Q: What does DD-RSH-CAM give for Br incorporated on the Sb sublattice in ordered AlSb$_{0.125}$As$_{0.875}$ (F$\bar{4}$3m) (ordered alloy)?
A: The minimum Br–Al interatomic distance in charge state +2 is 2.69 Å, the Br dopant offset from the lattice site at q = +2 is 0.03 Å, the minimum Br–Al interatomic distance in charge state 0 is 2.62 Å and the Br dopant offset from the lattice site at q = 0 is 0.12 Å.